DFT results

With BLYP+U, we obtain for Mn$_{\mathrm{Sn}}$ in Ca$_{2}$SnO$_{4}$ (Pbam) (1/8 substitution) a total spin magnetic moment of the cell of 3.002 Bohr magnetons and a maximum local spin moment of 3.093 Bohr magnetons.
Calculations on Ba$_{\mathrm{K}}$ in K$_{2}$NaAlP$_{2}$ (Ibam) (1/8 substitution) with PBEsol (remark: doubtful: the moment doesn't fit the electron count, so bands are partly filled on this k-mesh) yield a total spin magnetic moment of the cell of 0.700 Bohr magnetons and a maximum local spin moment of 0.075 Bohr magnetons.
With PBEsol, we obtain for As substituting for Se (next to 3 Al) in a sheet of InAlSe3 (4.76% As) (remark: doubtful: the moment doesn't fit the electron count, so bands are partly filled on this k-mesh) a total spin magnetic moment of the cell of 0.533 Bohr magnetons and a maximum local spin moment of 0.049 Bohr magnetons.
Calculations on Rh substituting for Nb in ilmenite-type LiNbO3 (R-3) (1 in 8) with r2SCAN yield a total spin magnetic moment of the cell of 2 Bohr magnetons and a maximum local spin moment of 0.897 Bohr magnetons.